Crystal & Space group & Case & Method & Remark & Result \\
\hline
alpha-Al$_2$O$_3$ & R-3c, No. 167 & carbon substitutional on oxygen neighboring a lanthanum substitutional on aluminum (C$_{\mathrm{O}}$–La$_{\mathrm{Al}}$), charge +1, spin 1/2, about C1 symmetry, nucleus: Al with 4 O at 1.75 to 2.14 Å and 1 C at 1.94 Å, 1.94 Å from the atom with the most spin & DD-PBE0 on HSE06 geometries & this charge is never the stable one; the sign means little, as η is near 1 & quadrupole coupling eQVzz/h of ²⁷Al -9.83 MHz \\
wurtzite AlN & - & magnesium substitutional on aluminum neighboring an aluminum monovacancy (Mg$_{\mathrm{Al}}$–V$_{\mathrm{Al}}$), charge 0, spin 1, about Cs symmetry, nucleus: Al with 4 N at 1.83 to 1.89 Å, 1.89 Å from the atom with the most spin, mean of 2 alike & PBEsol on HSE06 geometries & the ground state is unsure; may be spin-contaminated & quadrupole coupling eQVzz/h of ²⁷Al 4.41 MHz; net spin on the atom (in its Voronoi cell) 0.002 electrons \\